Computed values

Q: What does r²SCAN give for Sn4Si7C in Pm, #6 (biaxial ε∥ = -2%, (010) plane)?
A: The first-shell C bond distance (max.) is 1.891 Å and the ε⊥ (normal to the (010) plane) is 1.525 %.

Task: estimate the HSE06+D3 result for C2H6N10S2 in P-1, #2.
Answer: first-shell C bond distance (max.) 1.445 Å

Q: What does HSE06+D3 give for carbon dioxide phase III (-1.2% axial strain in the [100] direction)?
A: The first-shell C bond distance (max.) is 1.162 Å.

Task: estimate the rVV10 result for C22H18O2 in P-1 (at 2 GPa) (remark: doubtful: the result may have an error that comes from the set-up or the analysis).
Answer: first-shell C bond distance (max.) 1.518 Å

Q: What does r2SCAN+D3(BJ) give for C14H16Cu2N8S4 in P-1 (at 2 GPa)?
A: The first-shell C bond distance (max.) is 1.434 Å and the volumetric change is -9.587 %.

Q: What does r²SCAN give for Ti10B5CSi4 in Pm (+1% uniaxial strain along [100])?
A: The first-shell C bond distance (max.) is 2.237 Å and the average strain perpendicular to the loading direction is -0.290 %.

Task: estimate the r2SCAN+D3(BJ) result for C24H12 in P21/c.
Answer: first-shell C bond distance (max.) 1.419 Å

Q: What does r2SCAN+D3(BJ) give for C2H3N in P21/c (at 3 GPa)?
A: The first-shell C bond distance (max.) is 1.154 Å and the volumetric change is -14.78 %.

Q: What does r2SCAN+D3(BJ) give for C10H12O8 in P-1, #2?
A: The first-shell C bond distance (max.) is 1.501 Å.

Q: What does r2SCAN+D3(BJ) give for C10Br22 in P-1, #2 (biaxial ε∥ = -0.8%, (100) plane)?
A: The first-shell C bond distance (max.) is 1.597 Å and the ε⊥ (normal to the (100) plane) is 0.714 %.

Q: What does HSE06+D3 give for C6H10S2 in P21/c, #14 (biaxial ε∥ = +0.75%, (001) plane)?
A: The first-shell C bond distance (max.) is 1.095 Å.

Q: What does HSE06+D3 give for C2ClNO in P-1, #2?
A: The first-shell C bond distance (max.) is 1.193 Å.

Q: What does r2SCAN+D3(BJ) give for C14H8S6 in P21/c (at 1 GPa)?
A: The first-shell C bond distance (max.) is 1.436 Å and the volumetric change is -6.215 %.

Task: estimate the HSE06+D3 result for C10H8Br2F2Sb2Pt in P-1, #2 (biaxial ε∥ = +1%, (100) plane).
Answer: first-shell C bond distance (max.) 1.398 Å and ε⊥ (normal to the (100) plane) -0.616 %

Q: What does HSE06+D3 give for C6H8O5 in P2/c, #13 (at 4 gigapascals)?
A: The first-shell C bond distance (max.) is 1.386 Å and the volumetric change is -12.90 %.

Task: estimate the HSE06+D3 result for C6H2Br2N2O in P212121 (at 1 GPa).
Answer: first-shell C bond distance (max.) 1.430 Å and volumetric change -8.204 %

Q: What does GGA-PBEsol give for VFe2C in Pna21, #33 (-2.25% axial strain in the [100] direction)?
A: The first-shell C bond distance (max.) is 2.421 Å and the average strain perpendicular to the loading direction is 0.824 %.

Task: estimate the r2SCAN+D3(BJ) result for C12H16NiO2S8 in P-1, #2 (at 2 gigapascals).
Answer: first-shell C bond distance (max.) 1.390 Å and volumetric change -10.76 %

Task: estimate the HSE06+D3 result for C3ClN in P21/m, #11 (at 1.5 gigapascals).
Answer: first-shell C bond distance (max.) 1.354 Å and volumetric change -13.57 %

Q: What does HSE06+D3 give for C4H5BrN2O in P-1, #2 (biaxial ε∥ = -3%, (001) plane)?
A: The first-shell C bond distance (max.) is 1.471 Å.

Task: estimate the r²SCAN result for Mn5FeC2 in Pmn21, #31 (at 4 gigapascals).
Answer: first-shell C bond distance (max.) 1.997 Å and volumetric change -1.127 %

Task: estimate the r2SCAN+rVV10 result for lead(II) carbonate in Pmmn, #59 (at 2 gigapascals).
Answer: first-shell C bond distance (max.) 1.303 Å and volumetric change -2.865 %

Q: What does r2SCAN+D3(BJ) give for CH3Cl3Sn in Pnma, #62 (at 2 gigapascals)?
A: The first-shell C bond distance (max.) is 1.083 Å and the volumetric change is -14.16 %.

Task: estimate the r²SCAN result for Si2CGe in Pmc21, #26.
Answer: first-shell C bond distance (max.) 1.994 Å

Task: estimate the HSE06+D3 result for C6H16B2Cl4N2 in P-1, #2 (biaxial ε∥ = +4.5%, (001) plane).
Answer: first-shell C bond distance (max.) 1.092 Å

Task: estimate the r2SCAN+D3(BJ) result for C18H14O2Se2 in P-1 (-1.5% biaxial strain in the (010) plane).
Answer: first-shell C bond distance (max.) 1.417 Å and ε⊥ (normal to the (010) plane) 0.700 %

Q: What does HSE06+D3 give for C6H9NO4S in P21/c, #14 (at 2 gigapascals)?
A: The first-shell C bond distance (max.) is 1.394 Å and the volumetric change is -7.684 %.

Q: What does GGA-PBEsol give for Ba5YC6 in C2/m (+0.75% uniaxial strain along [010])?
A: The first-shell C bond distance (max.) is 2.447 Å and the average strain perpendicular to the loading direction is -0.341 %.

Q: What does rVV10 give for C28H18N6 in P-1, #2 (at 1.5 gigapascals)?
A: The first-shell C bond distance (max.) is 1.493 Å and the volumetric change is -7.000 %.

Q: What does HSE06+D3 give for C2MgN2Se2 in P21/c (at 1.5 GPa)?
A: The first-shell C bond distance (max.) is 1.163 Å and the volumetric change is -11.42 %.

Q: What does GGA-PBEsol give for Mn2C in Pnnm (-0.8% uniaxial strain along [010])?
A: The first-shell C bond distance (max.) is 1.924 Å and the average strain perpendicular to the loading direction is 0.240 %.

Task: estimate the r²SCAN result for Ti2Ta2Nb2C3 in C2/m (-0.75% uniaxial strain along [100]).
Answer: first-shell C bond distance (max.) 2.200 Å and average strain perpendicular to the loading direction 0.288 %